First-principles data

| compound | system | method | remark | result |
|---|---|---|---|---|
| gaseous NbO2 | name: niobium dioxide | ωB97M-V//ωB97X-D3(BJ) | not checked against measurements | vertical ionization energy 7.84 eV |
| gaseous SnH3 | name: tin trihydride | ωB97M-V//ωB97X-D3(BJ) | not checked against measurements | vertical ionization energy 8.34 eV; adiabatic ionization energy 7.56 eV; vertical electron affinity 1.29 eV; adiabatic electron affinity 1.86 eV; anion vertical detachment energy 2.30 eV |
| gaseous FeF(CO)4 | name: tetracarbonylfluoroiron | ωB97M-V//ωB97X-D3(BJ) | not checked against measurements; far from the other functionals | vertical ionization energy 8.14 eV |
| gaseous InFBr2 | name: dibromofluoroindium | ωB97M-V//ωB97X-D3(BJ) | not checked against measurements | vertical ionization energy 11.16 eV; adiabatic ionization energy 10.62 eV; vertical electron affinity 1.22 eV; adiabatic electron affinity 2.42 eV; anion vertical detachment energy 3.42 eV |
| gaseous SiMe2(OMe)2 | name: dimethoxydimethylsilane | r²SCAN-D4//ωB97X-D3(BJ) | not checked against measurements | vertical ionization energy 9.31 eV; adiabatic ionization energy 8.91 eV |
| gaseous VOCl3 | name: trichlorooxovanadium | PBE0-D3(BJ)//ωB97X-D3(BJ) | not checked against measurements | vertical ionization energy 11.60 eV; adiabatic ionization energy 11.42 eV; vertical electron affinity 2.96 eV; adiabatic electron affinity 3.53 eV; anion vertical detachment energy 4.01 eV |
| gaseous SnCl3(SMe) | name: trichloro(methanethiolato)tin | PBE0-D3(BJ)//ωB97X-D3(BJ) | not checked against measurements | vertical ionization energy 9.73 eV; adiabatic ionization energy 9.23 eV; vertical electron affinity 0.98 eV; adiabatic electron affinity 2.16 eV; anion vertical detachment energy 3.39 eV |
| gaseous Si(NH3) | name: amminesilicon | PBE0-D3(BJ)//ωB97X-D3(BJ) | not checked against measurements | vertical ionization energy 6.59 eV; adiabatic ionization energy 6.52 eV; adiabatic electron affinity (the anion is in loosely held pieces) 0.59 eV; anion vertical detachment energy (the anion is in loosely held pieces) 1.65 eV |
| gaseous Co(MeCp)2 | name: bis(methylcyclopentadienyl)cobalt | PBE0-D3(BJ)//ωB97X-D3(BJ) | the double hybrid and the other functionals disagree | vertical ionization energy 5.45 eV; adiabatic ionization energy 5.25 eV |
| gaseous PtOCl | name: chlorooxoplatinum | B2GP-PLYP-D3(BJ)//ωB97X-D3(BJ) | not checked against measurements; a ground state's spin is unsure | vertical ionization energy 10.74 eV; adiabatic ionization energy 10.43 eV; vertical electron affinity 3.17 eV; adiabatic electron affinity 3.76 eV |
| gaseous WCp(CO)2 | name: dicarbonyl(cyclopentadienyl)tungsten | r²SCAN-D4//ωB97X-D3(BJ) | not checked against measurements; a ground state's spin is unsure | vertical ionization energy 7.25 eV; adiabatic ionization energy 6.96 eV; vertical electron affinity 1.57 eV; adiabatic electron affinity 1.81 eV; anion vertical detachment energy 1.91 eV |
| gaseous Si(OH)(OEt) | name: ethoxo(hydroxo)silicon | B2GP-PLYP-D3(BJ)//ωB97X-D3(BJ) | not checked against measurements | vertical ionization energy 9.20 eV; adiabatic ionization energy 8.55 eV |
| gaseous V(SiH3)3 | name: tris(silyl)vanadium | ωB97M-V//ωB97X-D3(BJ) | not checked against measurements | vertical ionization energy 7.17 eV; adiabatic ionization energy (the cation is rearranged) 5.68 eV; vertical electron affinity 1.00 eV; adiabatic electron affinity 2.74 eV |
| gaseous MoCl4(NMe2) | name: tetrachloro(dimethylamido)molybdenum | PBE0-D3(BJ)//ωB97X-D3(BJ) | not checked against measurements | vertical ionization energy 8.50 eV; adiabatic ionization energy 8.26 eV; vertical electron affinity 3.21 eV; adiabatic electron affinity 3.47 eV; anion vertical detachment energy 3.64 eV |
| gaseous WO(NMe2) | name: (dimethylamido)oxotungsten | ωB97M-V//ωB97X-D3(BJ) | not checked against measurements | vertical ionization energy 7.78 eV; vertical electron affinity 1.17 eV |
| gaseous GeBrI3 | name: bromotriiodogermane | PBE0-D3(BJ)//ωB97X-D3(BJ) | - | vertical ionization energy 9.20 eV |